Sc$_3$Hf$_2$N$_4$ [R-3m], -1% uniaxial strain along [0001]
functional: DFT (r2SCAN)
electronic DOS in a window of about ±0.2 eV centered on the Fermi energy: 0.317 states/eV per atom
strain energy per atom: 1.205 meV atom⁻¹
uniaxial stress (tension positive): -3.084 GPa

CoAg2Cu2 [I4/mmm], +1% biaxial strain in the (001) plane
functional: hybrid DFT (HSE06)
electronic DOS in a window of about ±0.2 eV centered on the Fermi energy: 0.235 states/eV per atom
DOS spin polarization near E$_F$: -7.65 %
largest atomic spin magnetic moment: 1.875 μB

Hf$_3$NbN [Pm-3m]
functional: WC
electronic DOS in a window of about ±0.2 eV centered on the Fermi energy: 0.551 states/eV per atom

BaMn$_2$NP [Cmcm]
functional: WC
remark: not the ground state
electronic DOS in a window of about ±0.2 eV centered on the Fermi energy: 0.737 states/eV per atom
DOS spin polarization near E$_F$: -22.39 %
largest atomic spin magnetic moment: 1.198 μB

Ag$_5$Al$_2$ [I4/mmm], at 2.5 GPa
functional: DFT-LDA
electronic DOS in a window of about ±0.2 eV centered on the Fermi energy: 0.232 states/eV per atom

Mg$_2$RuCu [P4/mmm]
functional: hybrid DFT (HSE06)
electronic DOS in a window of about ±0.2 eV centered on the Fermi energy: 0.309 states/eV per atom
average Fermi velocity: 6.006 10⁵ m/s

Ru$_3$NiAl$_4$ [Cmmm]
functional: mBEEF
electronic DOS in a window of about ±0.2 eV centered on the Fermi energy: 0.453 states/eV per atom

W$_2$HfVN$_4$ [R3m]
functional: r2SCAN-L
electronic DOS in a window of about ±0.2 eV centered on the Fermi energy: 0.293 states/eV per atom
DOS spin polarization near E$_F$: -11.97 %
largest atomic spin magnetic moment: 1.152 μB

CaEuFe$_4$Si$_4$ [Cmmm], -3% biaxial strain in the (010) plane, other dimensions held
functional: SCAN+rVV10
remark: doubtful: the average over energy may be far from the value at the Fermi level itself, and can even change the other way
electronic DOS in a window of about ±0.2 eV centered on the Fermi energy: 0.877 states/eV per atom

Ta$_6$W [C2/m], +4.5% biaxial strain in the (010) plane
functional: DFT (PBEsol)
electronic DOS in a window of about ±0.2 eV centered on the Fermi energy: 1.111 states/eV per atom
strain energy per atom: 51.50 meV atom⁻¹
direction-averaged in-plane stress σ$_{ip}$ (positive for tension): 10.31 GPa

CuInSn [F-43m], +2% uniaxial strain along [100]
functional: DFT (PBEsol)
electronic DOS in a window of about ±0.2 eV centered on the Fermi energy: 0.363 states/eV per atom
average Fermi velocity: 11.59 10⁵ m/s
strain energy per atom: 1.220 meV atom⁻¹
uniaxial stress (tension positive): 1.021 GPa

MnSn2 [I4/mcm]
functional: DFT (PBEsol)
electronic DOS in a window of about ±0.2 eV centered on the Fermi energy: 0.530 states/eV per atom
DOS spin polarization near E$_F$: -32.06 %
largest atomic spin magnetic moment: 2.253 μB
experimental value: ordered moment 2.36 μB (CuAl2 (C16) type, for Mn, 77 K, neutron diffraction)

AlSbSe4 [P2/m]
functional: v2-sregTM
electronic DOS in a window of about ±0.2 eV centered on the Fermi energy: 0.384 states/eV per atom

CrCoPt$_2$ [P4/mmm]
functional: DFT (r2SCAN)
electronic DOS in a window of about ±0.2 eV centered on the Fermi energy: 1.085 states/eV per atom
DOS spin polarization near E$_F$: -17.91 %
largest atomic spin magnetic moment: 2.998 μB

B19 TiPt [Pmma], +4.5% uniaxial strain along [010], other dimensions held
functional: SG4
electronic DOS in a window of about ±0.2 eV centered on the Fermi energy: 1.180 states/eV per atom
average Fermi velocity: 2.731 10⁵ m/s
strain energy per atom: 32.92 meV atom⁻¹
uniaxial stress (tension positive): 14.27 GPa

PdNb$_2$S$_6$ [C2/m]
functional: r2SCAN+rVV10
electronic DOS in a window of about ±0.2 eV centered on the Fermi energy: 0.142 states/eV per atom